Calculated properties

The reaction P=O + H2 → P(H)-OH of one molecule with one P=O bond in phosphosilicate glass (P/Si molar ratio 0.125, simulated as Si₃₂P₄O₇₄) (at one 1.45 Å bond picked for a low transition state, with the attacked P bonded to 4 O, and the double bond's O to 1 P, with the molecule beside it, before it reacts) was studied in r2SCAN+rVV10 (remark: the glass is a bond-switching model), where its Bader atomic charge Q of the attacked phosphorus centre equals 3.79 e, its net charge of the double-bond O atom (Bader partitioning) equals -1.47 e, its net atomic charge of the molecule's attacking H from Bader analysis equals -0.09 e and its Bader effective charge of the H atom that undergoes transfer equals 0.10 e.